h-BN (P63/mmc), Mg on B's site next to a vacancy of N, at the measured lattice, charge -2 by DFT (r2SCAN) (remark: the vacancy's electrons may be shared out unevenly) → Bader charge of B (mean over 2 atoms 1.7 Å from the defect's centre) 0.95 e, Bader charge of N (mean over 2 atoms 2.2 Å from the defect's centre) -2.20 e, Bader charge of N (mean over 2 atoms 2.5 Å from the defect's centre) -2.19 e, Bader charge of B (mean over 2 atoms 2.7 Å from the defect's centre) 2.20 e, Bader charge of B (one atom 2.8 Å from the defect's centre) 2.11 e, Bader charge of N (one atom 2.9 Å from the defect's centre) -2.30 e